Computed values

Y$_{4}$Mg$_{2}$Ge$_{3}$Sb [Amm2, no. 38] by PBEsol -> mean atomic volume 22.6 Å³ per atom
RbCs$_{3}$Cl$_{4}$ [Pm$\bar{3}$m, no. 221] by PBEsol+D3 (remark: doubtful: it includes the strain energy of another functional's geometry) -> E$_{mix}$ (ref. CsCl and RbCl, both Fm$\bar{3}$m) 8.464 meV/atom
CuCo2S4 [Fd-3m] by WC -> DOS within ~0.4 eV of E$_{F}$ 0.514 states/eV per atom
CaSr$_{2}$O$_{3}$ [P$\bar{3}$m1, no. 164], biaxial ε$_{∥}$ = -2.4% in (0001) ∥ {111}_cubic by PBE -> a-axis lattice constant 3.508 Å, c lattice constant 8.943 Å
ferrite (iron) by RPBE -> net magnetization 2.25 μB per atom [experiment: saturation moment per atom 2.21 μB (total moment, spin plus orbital)]
Li$_{2}$RbH$_{3}$ [P$\bar{3}$m1, no. 164], Zn$_{\mathrm{Li}}$, 1 of 8 replaced by r2SCAN (remark: doubtful) -> a-axis lattice constant 3.462 Å, c lattice constant 8.232 Å, mean distance between the dopant and its 6 nearest neighbours 2.203 Å, volumetric strain based on volume per atom 7.025 %
InBi$_{2}$SbTe$_{3}$Se$_{3}$ [Cm, no. 8] by PBE+D3(BJ) -> formation energy -0.28 eV atom⁻¹
palladium (Pd), (111) face, film 13.4 angstroms in thickness by PBEsol -> γ$_{surf}$ 1.76 J m⁻² [experiment: Pd (fcc, Fm-3m): mean surface energy 2.1 J/m²]
hexagonal-diamond Ge [P63/mmc], (11-20) surface, 6.0 Å film, hydrogen-capped by rSCAN -> E$_{vac}$ − E$_{VBM}$ 5.20 eV
Sn$_{2}$ZnCdO$_{6}$ [R3, no. 146], Sb$_{\mathrm{Sn}}$ (site 1 of 2), 1 of 8 replaced by PBEsol -> a-axis lattice constant 5.422 Å, c lattice constant 14.45 Å, mean distance between the dopant and its 6 nearest neighbours 2.039 Å, volumetric strain based on volume per atom 1.029 %
Ni$_{3}$Co$_{2}$Fe$_{5}$ [P2/m, no. 10] by PET-OMat-S (machine-learned potential) -> VRH shear modulus G 61.52 GPa, aggregate Young's modulus Y (VRH) 163.3 GPa, Poisson's ratio ν$_{H}$ in the Hill approximation 0.327, aggregate compressional wave velocity V$_{P}$ 5.311 km/s, v$_{t}$ (polycrystal) 2.693 km/s, θ$_{D}$^el 401.4 K
AlScN$_{2}$ (11$\bar{2}$0) [P3m1, no. 156], film 5.0 angstroms in thickness by PBEsol -> electron affinity 2.61 eV